Computed values

[rev-vdW-DF2] C15 NbCr2, indium-on-niobium substitution (InNb), 1 in every 8 substituted: DOS near E_F (about ±0.4 eV) = 0.974 states/eV per atom
[DFT-r2SCAN] Sr2Au6Zn3 (R-3c), neutral oxygen at an interstitial site (O_i), 44-atom simulation cell: DOS near E_F (about ±0.4 eV) = 0.317 states/eV per atom
[DFT-PBEsol] Hf2MoZn2 (Cmmm), titanium-on-molybdenum substitution (TiMo), 1 in every 7 substituted: DOS near E_F (about ±0.4 eV) = 0.811 states/eV per atom
[DFT-r2SCAN] MgPd2Au5 (Pbam), neutral Mg-on-Pd antisite, 32-atom cell: DOS near E_F (about ±0.4 eV) = 0.264 states/eV per atom
[DFT-r2SCAN] CrNi7 (Fm-3m): DOS near E_F (about ±0.4 eV) = 1.202 states/eV per atom, spin polarization near the Fermi level = -27.58 %, maximum local spin moment = 2.718 μB
[DFT (LDA)] Zr3NiCu2Al3 (P31m), neutral Cu-on-Zr antisite, 27-atom cell: DOS near E_F (about ±0.4 eV) = 0.611 states/eV per atom
[MS1] Hf3Zr3CN3 (Cm), neutral zirconium-on-hafnium antisite defect (ZrHf) (next to 3 C and 3 N), 30-atom simulation cell: DOS near E_F (about ±0.4 eV) = 0.492 states/eV per atom
[BEEF-vdW] AgCu4Zn8 (C2/m), In substituting for Zn (12-fold site), 1 in 16: DOS near E_F (about ±0.4 eV) = 0.188 states/eV per atom
[AM05] Hf6PdGa2 (P-62m): DOS near E_F (about ±0.4 eV) = 0.886 states/eV per atom
[DFT-r2SCAN] Si2CGe (Pmc2_1), neutral carbon vacancy (VC) (site 2 of 2), 32-atom simulation cell: DOS near E_F (about ±0.4 eV) = 0.149 states/eV per atom
[HSEsol] PtCu6Zn (P4/mmm): DOS near E_F (about ±0.4 eV) = 0.202 states/eV per atom
[r²SCAN+rVV10] Co5Pt2Pd (I4/mmm), Fe substituting for Co (next to 6 Co, 2 Pd and 4 Pt), 1 in 20: DOS near E_F (about ±0.4 eV) = 0.812 states/eV per atom, spin polarization near the Fermi level = -68.05 %, maximum local spin moment = 3.300 μB
[DFT (LDA)] Au3Cu (C2/m), mercury-on-gold substitution (HgAu) (site 2 of 3), 1 in every 24 substituted: DOS near E_F (about ±0.4 eV) = 0.278 states/eV per atom
[DFT (LDA)] D019 MoCo3 (P6_3/mmc): DOS near E_F (about ±0.4 eV) = 0.959 states/eV per atom, maximum local spin moment = 0.012 μB
[DFT (LDA)] Ag2IrF6 (P-31m), lead-on-silver substitution (PbAg), 1 in every 6 substituted: DOS near E_F (about ±0.4 eV) = 0.680 states/eV per atom, spin polarization near the Fermi level = -28.19 %, maximum local spin moment = 0.500 μB
[HISS] Sn8Ge7Si (P1): DOS near E_F (about ±0.4 eV) = 0.037 states/eV per atom
[r²SCAN+D3(BJ)] 1T-VS2 (P-3m1): DOS near E_F (about ±0.4 eV) = 0.540 states/eV per atom, spin polarization near the Fermi level = 69.51 %, maximum local spin moment = 1.097 μB
[DFT-r2SCAN] TiPdNi4 (F-43m), iron-on-palladium substitution (FePd), 1 in every 4 substituted: DOS near E_F (about ±0.4 eV) = 0.882 states/eV per atom, spin polarization near the Fermi level = -38.42 %, net μ_spin per cell = 7.837 μB, maximum local spin moment = 3.419 μB
[DFT-PBEsol] LaCu2GeSi (I4mm): DOS near E_F (about ±0.4 eV) = 0.280 states/eV per atom
[DFT-r2SCAN] V4NiGaC2 (P-6m2), tin-on-gallium substitution (Sn_Ga), 1 in every 4 substituted: DOS near E_F (about ±0.4 eV) = 0.608 states/eV per atom
[DFT-HSE06] EuRhAl4Si2 (P4/mmm), neutral rhodium-on-silicon antisite defect (RhSi), 32-atom simulation cell: DOS near E_F (about ±0.4 eV) = 0.255 states/eV per atom, spin polarization near the Fermi level = 3.59 %, net μ_spin per cell = 27.88 μB, maximum local spin moment = 6.909 μB
[HISS] Zr2Rh3Si (R-3m), neutral rhodium-on-silicon antisite defect (RhSi), 24-atom simulation cell: DOS near E_F (about ±0.4 eV) = 0.444 states/eV per atom
[OFR2] Sr2Rh4CuSb3 (P-4m2), neutral rhodium vacancy (VRh) (site 3 of 3), 30-atom simulation cell: DOS near E_F (about ±0.4 eV) = 0.637 states/eV per atom
[r²SCAN+rVV10] Cr2Ti3NbN6 (P3m1): DOS near E_F (about ±0.4 eV) = 0.338 states/eV per atom, spin polarization near the Fermi level = -5.72 %, maximum local spin moment = 2.463 μB
[OFR2] Zr4N (Pm-3m), oxygen-on-nitrogen substitution (ON), 1 in every 8 substituted: DOS near E_F (about ±0.4 eV) = 0.851 states/eV per atom
[HISS] Sc2Se (P-3m1), neutral Sc interstitial, 27-atom cell (remark: doubtful: a label or description may not fit the structure that was computed): DOS near E_F (about ±0.4 eV) = 0.622 states/eV per atom
[DFT-HSE06] body-centered cubic vanadium: DOS near E_F (about ±0.4 eV) = 1.272 states/eV per atom
[DFT-r2SCAN] Pt5Zn6 (Immm): DOS near E_F (about ±0.4 eV) = 0.227 states/eV per atom
[r²SCAN+D4] BaAu8Cu4 (C2/m) (remark: doubtful): DOS near E_F (about ±0.4 eV) = 0.240 states/eV per atom
[DFT-HSE06] TiNi6Ge (P4/mmm), neutral Ge vacancy, 32-atom cell: DOS near E_F (about ±0.4 eV) = 0.523 states/eV per atom
[DFT-PBEsol] Sn3Si5C3Ge5 (Pm), antimony-on-germanium substitution (SbGe) (site 1 of 5), 1 in every 10 substituted: DOS near E_F (about ±0.4 eV) = 0.162 states/eV per atom
[DFT (LDA)] Y2Fe3Al (R-3m), neutral yttrium vacancy (VY), 24-atom simulation cell: DOS near E_F (about ±0.4 eV) = 1.104 states/eV per atom, spin polarization near the Fermi level = -38.46 %, maximum local spin moment = 1.990 μB